Within ωB97M-V//ωB97X-D3(BJ), gaseous HfF2(NH2)⁺ (cation of: amidodifluorohafnium) is found to have a ground-state spin multiplicity of 1. gaseous Nb(NH2)3⁺ (cation of: triamidoniobium) was studied in ωB97M-V//ωB97X-D3(BJ), where its ground-state spin multiplicity equals 2. Within ωB97M-V//ωB97X-D3(BJ), gaseous TiF2(NH3)⁻ (anion of: amminedifluorotitanium) (remark: spin-contaminated) is found to have a ground-state spin multiplicity of 2. gaseous W((CH3)3CNH)Cl4 was studied in ωB97M-V//ωB97X-D3(BJ), where its ground-state spin multiplicity equals 2. Within ωB97M-V//ωB97X-D3(BJ), gaseous Ru(dmpd)2⁻ (rearranged, anion of: bis(2,4-dimethylpentadienyl)ruthenium) (remark: the ion is at best metastable) is found to have a ground-state spin multiplicity of 2. gaseous RhBr2 (name: rhodium dibromide) was studied in ωB97M-V//ωB97X-D3(BJ), where its ground-state spin multiplicity equals 4. gaseous PdCpF⁺ (cation of: (cyclopentadienyl)fluoropalladium) was studied in ωB97M-V//ωB97X-D3(BJ), where its ground-state spin multiplicity equals 2. gaseous V(NH2)4⁺ (cation of: tetraamidovanadium) was studied in ωB97M-V//ωB97X-D3(BJ), where its ground-state spin multiplicity equals 1. gaseous W(CO)3⁻ (anion of: tricarbonyltungsten) was studied in ωB97M-V//ωB97X-D3(BJ), where its ground-state spin multiplicity equals 2. gaseous ReO(OMe) (name: methoxooxorhenium) was studied in ωB97M-V//ωB97X-D3(BJ), where its ground-state spin multiplicity equals 3. gaseous InMe(CF3)⁺ (cation of: methyl(trifluoromethyl)indium) was studied in ωB97M-V//ωB97X-D3(BJ), where its ground-state spin multiplicity equals 1. gaseous OsBr2⁺ (cation of: osmium dibromide) was studied in ωB97M-V//ωB97X-D3(BJ), where its ground-state spin multiplicity equals 6. Within ωB97M-V//ωB97X-D3(BJ), gaseous RuH(CO)⁻ (anion of: carbonylhydridoruthenium) (remark: a ground state's spin is unsure) is found to have a ground-state spin multiplicity of 3. gaseous TaEtCl⁻ (anion of: chloro(ethyl)tantalum) was studied in ωB97M-V//ωB97X-D3(BJ) (remark: a ground state's spin is unsure), where its ground-state spin multiplicity equals 3. Within ωB97M-V//ωB97X-D3(BJ), gaseous W(CO)3(PH3) (name: tricarbonyl(phosphine)tungsten) is found to have a ground-state spin multiplicity of 1. gaseous Fe(OAc)2 (name: bis(acetato)iron) was studied in ωB97M-V//ωB97X-D3(BJ), where its ground-state spin multiplicity equals 5.